Computed values

Sn3S5Se, sheet
functional: HSE06@PBE
remark: doubtful
ionization energy: 6.9 eV